Computed values

0.25 ML O(fcc)/Ir(111)-(2×2), Cl atom (in CH3AlCl; bonded to Al) of reacted AlMe2Cl (split into CH3AlCl (on Ir and O) and CH3 (on O)), coverage = 0.98/nm2 by r²SCAN on r²SCAN+rVV10 geometries (remark: other products may be lower) → Bader effective charge of chlorine in the ground state -0.80 e, atoms-in-molecules (AIM) charge on Cl with the core vacancy present and its charge counted -0.02 e, number of electrons gained by the adsorbate on core-hole formation from Bader analysis, which overestimates the charge transfer 0.45
first intermediate in the aqueous cleavage of the Si-O bond of Si(OCH2CH3)3-OCH2CH3 by water, 3 further explicit waters, in pure water, associative path; at this point: adduct by B3LYP-D4/C-PCM → Si(central)–O(leaving) bond length 2.152 Å